{"formula": "In4 Lu15 N20 Zr1", "sg": "R3m", "xc": "r2SCAN meta-GGA", "net moment [μB/atom]": 0.00}
{"formula": "S7 Ta12", "sg": "P2/c", "xc": "r2SCAN meta-GGA", "volume [Å³/atom]": 18.1}
{"formula": "triclinic RhBi2", "xc": "r²SCAN+rVV10", "energy of formation [eV/atom]": -0.21}
{"formula": "Sr7HgSc16Se32", "sg": "Cm", "xc": "HSEsol", "volume [Å³/atom]": 26.4}
{"formula": "Cs8 F21 H3 K4 La4(111) surface", "sg": "P-1", "xc": "r2SCAN meta-GGA", "surface energy [J/m2]": 0.25}
{"formula": "Lu4 O12 Zr3(111) surface", "sg": "P-1", "xc": "r²SCAN+rVV10", "semilocal electron affinity [eV]": 2.05, "semilocal ionisation energy [eV]": 6.62}
{"formula": "BaSr4Be2TiN6", "sg": "P4/nmm", "xc": "DFT (PBEsol)", "density [g/cm³]": 4.56, "energy above competing phases [meV/atom]": 41}
{"formula": "MgZr2O5", "sg": "Cmcm", "xc": "HSE06 hybrid DFT", "static permittivity": 12.9}
{"formula": "RbIr4GaAl2Ge", "sg": "P4/nmm", "case": "(001) surface", "xc": "r²SCAN+rVV10", "surface energy [J/m2]": 0.12}
{"formula": "LiBeSb", "sg": "P4/nmm", "xc": "r2SCAN meta-GGA", "bulk modulus [GPa]": 43}
{"formula": "Sc3Hf4Co6", "sg": "P4/m", "xc": "r2SCAN meta-GGA", "theoretical band gap [eV]": 0.00}
{"formula": "MgGeS2", "sg": "R-3m", "xc": "r2SCAN meta-GGA", "electronic permittivity by r2SCAN": 9.41}
{"formula": "Ag1 Al2 Au1 O4(10-17) surface", "sg": "R-3m", "xc": "r2SCAN meta-GGA", "surface energy [J/m2]": 1.17}
{"formula": "N4 Nd2 Ta1 Y1", "sg": "C2/c", "xc": "r2SCAN meta-GGA", "bulk modulus [GPa]": 179}
{"formula": "PbMg4Zn14Sn3Te2O32", "sg": "C2", "case": "Li on Zn's site", "xc": "r²SCAN, against HSE06's band edges", "defect's acceptor level, above the valence-band top [eV]": 1.15, "defect's deepest level, from the nearer band edge [eV]": 1.15}
{"formula": "K1 Ni4 P3", "sg": "P4/mmm", "xc": "r2SCAN meta-GGA", "mean surface energy of the equilibrium shape [J/m²]": 0.71, "share of the equilibrium shape on its main form of face [%]": 45, "flatness of the equilibrium shape": 2.4, "elongation of the equilibrium shape": 1, "sphericity of the equilibrium shape": 0.83, "formation energy of a 5 nm particle [eV per atom]": -0.441}